{"compound": "(100)-oriented TiCo2Al surface", "space_group": "Imm2", "system": "7.7-Å-thick slab", "method": "PBEsol", "surface energy γ [J/m^2]": 2.64}
{"compound": "HgSbAs", "space_group": "P3m1", "system": "(11-20) surface, 4.0 Å film", "method": "BEEF-vdW", "remark": "doubtful: it includes the strain energy of another functional's geometry", "surface energy γ [J/m^2]": 0.24}
{"compound": "(001)-oriented SrTeO4 surface", "space_group": "C2/c", "system": "4.1-Å-thick slab", "method": "PBEsol", "surface energy γ [J/m^2]": 0.50}
{"compound": "Hf3Rh2PdGaAl2", "space_group": "Amm2", "system": "(010) surface, 6.2 Å film", "method": "HSE06", "remark": "doubtful: it includes the strain energy of another functional's geometry", "surface energy γ [J/m^2]": 2.38}
{"compound": "SrCaAuAl", "space_group": "Amm2", "system": "(110) surface, 6.2 Å film", "method": "HSE06", "remark": "doubtful: it includes the strain energy of another functional's geometry", "surface energy γ [J/m^2]": 0.62}
{"compound": "(110)-oriented Mg4In2N surface", "space_group": "I4_1/amd", "system": "7.7-Å-thick slab", "method": "SCAN+rVV10", "remark": "doubtful: it includes the strain energy of another functional's geometry", "surface energy γ [J/m^2]": 1.18}
{"compound": "Pt7Pd2", "space_group": "P-31m", "system": "(0001) surface, 6.8 Å film", "method": "HISS", "remark": "doubtful: it includes the strain energy of another functional's geometry", "surface energy γ [J/m^2]": 1.61}
{"compound": "(001)-oriented Hg3ZrSe2Br6 surface", "space_group": "P2_1/c", "system": "20.3-Å-thick slab", "method": "MACE-MPA-0 (machine-learned potential)", "surface energy γ [J/m^2]": 0.17}
{"compound": "(010)-oriented SrVO3 surface", "space_group": "P2_1/m", "system": "4.0-Å-thick slab", "method": "r2SCAN+D3(BJ)-ATM", "surface energy γ [J/m^2]": 0.76}
{"compound": "CaPd2PAs", "space_group": "I4mm", "system": "(100) surface, 4.2 Å film", "method": "WC", "remark": "doubtful: it includes the strain energy of another functional's geometry", "surface energy γ [J/m^2]": 1.04}
{"compound": "(010)-oriented Rb2TiF5 surface", "space_group": "Immm", "system": "9.5-Å-thick slab", "method": "LDA", "remark": "doubtful: it includes the strain energy of another functional's geometry", "surface energy γ [J/m^2]": 0.56}
{"compound": "(100)-oriented YPd3Au4 surface", "space_group": "I4/mmm", "system": "10.2-Å-thick slab", "method": "HSE12", "remark": "doubtful: it includes the strain energy of another functional's geometry", "surface energy γ [J/m^2]": 1.14}
{"compound": "(100)-oriented VWMoGe6 surface", "space_group": "Fmm2", "system": "7.0-Å-thick slab", "method": "MS0", "remark": "doubtful: it includes the strain energy of another functional's geometry", "surface energy γ [J/m^2]": 1.85}
{"compound": "(10-10)-oriented Mg2FeGa3 surface", "space_group": "P6_3/mmc", "system": "9.0-Å-thick slab", "method": "HSE06", "remark": "doubtful: it includes the strain energy of another functional's geometry", "surface energy γ [J/m^2]": 0.67}
{"compound": "(100)-oriented Ir8Cu surface", "space_group": "I4/mmm", "system": "8.1-Å-thick slab", "method": "r2SCAN+SOC", "remark": "doubtful: it includes the strain energy of another functional's geometry", "surface energy γ [J/m^2]": 3.01}
{"compound": "(010)-oriented ZrPt4Pd surface", "space_group": "Cmcm", "system": "17.8-Å-thick slab", "method": "EAM (force field)", "surface energy γ [J/m^2]": 1.76}
{"compound": "(11-20)-oriented ordered Cd0.75Zn0.25S0.25Te0.75 surface", "space_group": "R3m", "system": "11.0-Å-thick slab", "method": "PBEsol", "surface energy γ [J/m^2]": 0.26}
{"compound": "(110)-oriented CrNi4 surface", "space_group": "I4/m", "system": "3.9-Å-thick slab", "method": "PBEsol", "surface energy γ [J/m^2]": 2.99}
{"compound": "(001)-oriented alpha-cristobalite BeF2 surface", "system": "9.9-Å-thick slab", "method": "HSE12", "remark": "doubtful: it includes the strain energy of another functional's geometry", "surface energy γ [J/m^2]": 0.73}
{"compound": "(11-20)-oriented Zr4GeC2As surface", "space_group": "P-6m2", "system": "5.0-Å-thick slab", "method": "PBEsol", "surface energy γ [J/m^2]": 2.18}
{"compound": "(001)-oriented FeCoNi3 surface", "space_group": "Cmcm", "system": "5.2-Å-thick slab", "method": "MACE-MPA-0 (machine-learned potential)", "surface energy γ [J/m^2]": 2.39}
{"compound": "(101)-oriented ordered TiIn0.8Al0.2 surface", "space_group": "P4/mmm", "system": "8.7-Å-thick slab", "method": "r2SCAN+SOC", "remark": "doubtful: it includes the strain energy of another functional's geometry", "surface energy γ [J/m^2]": 1.67}
{"compound": "(100)-oriented ordered Ga0.2Al0.8P0.2As0.8 surface", "space_group": "Imm2", "system": "8.0-Å-thick slab", "method": "r2SCAN+D4", "remark": "doubtful: it includes the strain energy of another functional's geometry", "surface energy γ [J/m^2]": 0.97}
{"compound": "(100)-oriented Ba2CaB2S6 surface", "space_group": "C2/m", "system": "9.9-Å-thick slab", "method": "MS2", "remark": "doubtful: it includes the strain energy of another functional's geometry", "surface energy γ [J/m^2]": 0.48}
{"compound": "(100)-oriented InSn3 surface", "space_group": "I4/mmm", "system": "7.0-Å-thick slab", "method": "HSE06", "remark": "doubtful: it includes the strain energy of another functional's geometry", "surface energy γ [J/m^2]": 0.38}
{"compound": "(100)-oriented ThCrS3 surface", "space_group": "Pnma", "system": "14.2-Å-thick slab", "method": "HSE06", "remark": "not the ground state; doubtful: it includes the strain energy of another functional's geometry", "surface energy γ [J/m^2]": 0.56}
{"compound": "Y6Rh5Pd", "space_group": "Cmmm", "system": "(010) surface, 7.2 Å film", "method": "PBEsol", "surface energy γ [J/m^2]": 1.43}
{"compound": "LuCuAs2", "space_group": "P4/nmm", "system": "(100) surface, 7.6 Å film", "method": "MACE-MPA-0 (machine-learned potential)", "surface energy γ [J/m^2]": 0.94}
{"compound": "(11-20)-oriented CsYMnBr6 surface", "space_group": "P312", "system": "3.5-Å-thick slab", "method": "r2SCAN", "surface energy γ [J/m^2]": 0.16}
{"compound": "(100)-oriented Rh4Ni3Ge surface", "space_group": "I4/mmm", "system": "5.7-Å-thick slab", "method": "PET-OMat-S (machine-learned potential)", "surface energy γ [J/m^2]": 1.94}
{"compound": "(110)-oriented Ti8Nb surface", "space_group": "I4/mmm", "system": "6.1-Å-thick slab", "method": "vdW-DF3-opt1", "remark": "doubtful: it includes the strain energy of another functional's geometry", "surface energy γ [J/m^2]": 1.84}
{"compound": "(110)-oriented TiNi4Al5 surface", "space_group": "P4/mmm", "system": "4.0-Å-thick slab", "method": "r2SCAN+rVV10", "remark": "doubtful: it includes the strain energy of another functional's geometry", "surface energy γ [J/m^2]": 1.96}